Compound	Method	Remark	Breaking P-H bond distance at the TS [Å]	Modulus of the imaginary harmonic frequency of the transition structure on a rigid slab [1/cm]	q_Bader(ads) at the TS [e]	Zero-point vibrational energy correction to the forward reaction barrier [eV]
PH₃* → PH₂* + H* on Al/Ni-terminated NiAl(110)	rev-vdW-DF2	-	1.93	446	-0.25	-0.10
elementary step PH₃* → PH₂* + H* on β-Mo₂N(001) (Mo/N termination)	rev-vdW-DF2	the saddle is mainly another motion than the bond's breaking	1.45	90	-0.05	-0.02